DFT results

Within r2SCAN meta-GGA, W2Nb2C3 (I4/mmm) is found to have an electronic density of states near the Fermi level (within about 0.2 eV) of 0.479 states/eV per atom, a Hill-averaged shear modulus G_H of 167.3 GPa, an aggregate Young's modulus Y (VRH) of 422.3 GPa, a C11 of 651.6 GPa, a C12 of 140.9 GPa and a C13 of 133.2 GPa.
Ni2CaAs2 (I4/mmm) was studied in DFT-LDA, where its electronic density of states near the Fermi level (within about 0.2 eV) equals 0.464 states/eV per atom.
Within revPBE, hexagonal ReB2 is found to have an electronic density of states near the Fermi level (within about 0.2 eV) of 0.210 states/eV per atom.
HfZr2CN2 (I4/mmm) (in the Ti2HfCN2 lattice) was studied in r2SCAN meta-GGA, where its electronic density of states near the Fermi level (within about 0.2 eV) equals 0.222 states/eV per atom, its isotropically averaged Drude plasma energy equals 7.555 eV, its unscreened plasma energy in the basal plane equals 7.841 eV, its ħω_p,c equals 6.947 eV, its direction-averaged ρλ equals 9.012 10⁻¹⁶ Ω m² and its (ρλ)_ab equals 8.479 10⁻¹⁶ Ω m².